Rb2Te [P4/nmm, No. 129] by r2SCAN -> E_f -1.2 eV/atom
Nb3Pd [Pm-3n, No. 223] by rev-vdW-DF2 -> E_f -0.2 eV/atom
beta-Y2Si2O7 [C2/m, No. 12] by BEEF-vdW -> E_f -3.3 eV/atom
CdMgSTe [Pmm2] by PBEsol -> E_f -0.8 eV/atom
NbRh2Zn [P4/mmm] by vdW-DF2 -> E_f -0.4 eV/atom
Al5N3O3 [Pmm2] by SCAN -> E_f -2.4 eV/atom
Mo3Mn3Ir3Si2Ge [Imm2, No. 44] by r2SCAN+rVV10 (remark: doubtful) -> E_f -0.4 eV/atom
CsNaS [P-6m2, No. 187] by MS-B86bl -> E_f -1.0 eV/atom